| formula | case | method | remark | Pt 4f7/2 core-level binding energy relative to E_F (calibrated against one experimental peak) [eV] | Pt 4f7/2 BE shift from the substrate signal [eV] | initial-state contribution to the substrate-referenced platinum 4f7/2 binding-energy shift [eV] | final-state contribution to the Pt 4f7/2 core-level shift relative to the substrate peak [eV] |
|---|---|---|---|---|---|---|---|
| bare (111)-oriented platinum surface | surface Pt atom (bonded to 9 Pt, and to C of the adsorbate; 0.1 Å above the adsorbate-free surface's top heavy atom) beside the adsorbed product of the step OMe* → H2C=O* + H* (earlier: OMe is adsorbed alone), surface coverage 0.94 nm⁻² | r2SCAN ΔSCF on r2SCAN+rVV10 geometries | the program warned about the relaxation's electronic state; the product may have lower forms | 71.45 | 0.39 | -0.08 | 0.47 |